{"formula": "Cu2ZnSiTe2Se2", "sg": "C2, #5", "xc": "r2SCAN meta-GGA", "r.m.s. amplitude of vibration of selenium parallel to the a axis at 298 K [Å]": 0.093, "u_rms(Se) along b at 298 K [Å]": 0.097, "root mean square atomic displacement (Se, ∥ c, 298 K) [Å]": 0.097}
{"formula": "KBPO4F", "sg": "Cc, #9", "xc": "r2SCAN meta-GGA", "r.m.s. amplitude of vibration of phosphorus parallel to the a axis at 298 K [Å]": 0.076, "u_rms(P) along b at 298 K [Å]": 0.072, "root mean square atomic displacement (P, ∥ c, 298 K) [Å]": 0.099, "r.m.s. amplitude of vibration of oxygen parallel to the a axis at 298 K [Å]": 0.098, "u_rms(O) along b at 298 K [Å]": 0.095, "root mean square atomic displacement (O, ∥ c, 298 K) [Å]": 0.121}
{"formula": "Ca2AgRuO6", "sg": "R3", "xc": "r2SCAN meta-GGA", "root mean square atomic displacement (Ag, ∥ c, 298 K) [Å]": 0.086, "√⟨u_⊥c²⟩ of Ag at 298 K [Å]": 0.076, "root mean square atomic displacement (Ca, ∥ c, 298 K) [Å]": 0.108, "√⟨u_⊥c²⟩ of Ca at 298 K [Å]": 0.090, "root mean square atomic displacement (Ru, ∥ c, 298 K) [Å]": 0.076, "√⟨u_⊥c²⟩ of Ru at 298 K [Å]": 0.068}
{"formula": "BT2 (BaTi2O5)", "sg": "C2, #5", "xc": "r2SCAN meta-GGA", "r.m.s. amplitude of vibration of oxygen parallel to the a axis at 298 K [Å]": 0.079, "u_rms(O) along b at 298 K [Å]": 0.080, "root mean square atomic displacement (O, ∥ c, 298 K) [Å]": 0.084}
{"formula": "Sr2ScGaS5", "sg": "Cmc2_1, #36", "xc": "r2SCAN meta-GGA", "r.m.s. amplitude of vibration of strontium parallel to the a axis at 298 K [Å]": 0.085, "u_rms(Sr) along b at 298 K [Å]": 0.114, "root mean square atomic displacement (Sr, ∥ c, 298 K) [Å]": 0.110, "r.m.s. amplitude of vibration of scandium parallel to the a axis at 298 K [Å]": 0.084, "u_rms(Sc) along b at 298 K [Å]": 0.092, "root mean square atomic displacement (Sc, ∥ c, 298 K) [Å]": 0.093}
{"formula": "ordered CdTe0.75S0.25", "sg": "Pmm2, #25", "xc": "r2SCAN+rVV10", "r.m.s. amplitude of vibration of cadmium parallel to the a axis at 298 K [Å]": 0.155, "u_rms(Cd) along b at 298 K [Å]": 0.152, "root mean square atomic displacement (Cd, ∥ c, 298 K) [Å]": 0.163, "r.m.s. amplitude of vibration of tellurium parallel to the a axis at 298 K [Å]": 0.139, "u_rms(Te) along b at 298 K [Å]": 0.132, "root mean square atomic displacement (Te, ∥ c, 298 K) [Å]": 0.143}
{"formula": "CsSi(P2O7)F", "sg": "P21", "xc": "r2SCAN meta-GGA", "r.m.s. amplitude of vibration of phosphorus parallel to the a axis at 298 K [Å]": 0.069, "u_rms(P) along b at 298 K [Å]": 0.082, "root mean square atomic displacement (P, ∥ c, 298 K) [Å]": 0.087, "r.m.s. amplitude of vibration of oxygen parallel to the a axis at 298 K [Å]": 0.097, "u_rms(O) along b at 298 K [Å]": 0.101, "root mean square atomic displacement (O, ∥ c, 298 K) [Å]": 0.109}
{"formula": "LiSr3Be3(BO3)3F4", "sg": "R3m, #160", "xc": "r2SCAN meta-GGA", "root mean square atomic displacement (Li, ∥ c, 298 K) [Å]": 0.135, "√⟨u_⊥c²⟩ of Li at 298 K [Å]": 0.127, "root mean square atomic displacement (Sr, ∥ c, 298 K) [Å]": 0.092, "√⟨u_⊥c²⟩ of Sr at 298 K [Å]": 0.091, "root mean square atomic displacement (Be, ∥ c, 298 K) [Å]": 0.091, "√⟨u_⊥c²⟩ of Be at 298 K [Å]": 0.082}
{"formula": "Ag2HgGeSeS3", "sg": "Cm, #8", "xc": "r2SCAN meta-GGA", "r.m.s. amplitude of vibration of silver parallel to the a axis at 298 K [Å]": 0.205, "u_rms(Ag) along b at 298 K [Å]": 0.264, "root mean square atomic displacement (Ag, ∥ c, 298 K) [Å]": 0.196, "r.m.s. amplitude of vibration of mercury parallel to the a axis at 298 K [Å]": 0.167, "u_rms(Hg) along b at 298 K [Å]": 0.179, "root mean square atomic displacement (Hg, ∥ c, 298 K) [Å]": 0.184}
{"formula": "zinc monoxide (ZnO)", "sg": "P6_3mc, #186", "xc": "r2SCAN meta-GGA", "root mean square atomic displacement (Zn, ∥ c, 298 K) [Å]": 0.088, "√⟨u_⊥c²⟩ of Zn at 298 K [Å]": 0.087, "root mean square atomic displacement (O, ∥ c, 298 K) [Å]": 0.085, "√⟨u_⊥c²⟩ of O at 298 K [Å]": 0.084}
{"formula": "ZnZrNb2O8", "sg": "P2, #3", "xc": "r2SCAN meta-GGA", "r.m.s. amplitude of vibration of niobium parallel to the a axis at 298 K [Å]": 0.069, "u_rms(Nb) along b at 298 K [Å]": 0.066, "root mean square atomic displacement (Nb, ∥ c, 298 K) [Å]": 0.061, "r.m.s. amplitude of vibration of oxygen parallel to the a axis at 298 K [Å]": 0.081, "u_rms(O) along b at 298 K [Å]": 0.082, "root mean square atomic displacement (O, ∥ c, 298 K) [Å]": 0.080}
{"formula": "NiGaS2", "sg": "I2_12_12_1, #24", "xc": "r2SCAN meta-GGA", "r.m.s. amplitude of vibration of nickel parallel to the a axis at 298 K [Å]": 0.113, "u_rms(Ni) along b at 298 K [Å]": 0.095, "root mean square atomic displacement (Ni, ∥ c, 298 K) [Å]": 0.109, "r.m.s. amplitude of vibration of gallium parallel to the a axis at 298 K [Å]": 0.093, "u_rms(Ga) along b at 298 K [Å]": 0.095, "root mean square atomic displacement (Ga, ∥ c, 298 K) [Å]": 0.093}